According to r2SCAN, arsenic on the gallium site near the HfO2/GaAs(110) interface (4.9 Å from interface 2 on the GaAs side, lower GaAs (110) abutting HfO2, 4×As coordination) (remark: one site in one model; the same calculation in HSE06 missed its lab check) has a trap energy E_T − E_V for the +2/+1 transition, with respect to the GaAs valence band of 0.00 eV and a trap energy E_T − E_V for the +1/0 transition, with respect to the GaAs valence band of 0.39 eV.